Simulation summary

vdW-DF-cx gives Ti3WO8 (space group P2) (remark: doubtful: it includes the strain energy of another functional's geometry) a WO2–TiO2 mixing energy (Pbcn endmembers as reference) of 53.84 meV atom⁻¹.